Computed values

| Compound | Symmetry | Method | Elastic constant C44 [GPa] | Poisson's ratio (Hill average) | Longitudinal speed of sound in a polycrystal [km/s] | Transverse speed of sound in a polycrystal [km/s] | Elastic Debye temperature [K] |
|---|---|---|---|---|---|---|---|
| Sc-Rh-Cu compound Sc₃Rh₄Cu | No. 166 | PET-OMat-S (machine-learned potential) | 40.65 | 0.348 | 5.010 | 2.418 | 322.4 |